formula	space group	method	energy per atom referenced to the Cm-ordered phase with 56% unlike pairs [meV atom⁻¹]
Sn2SiSe3S	Cc	DFT-HSE06	-8.608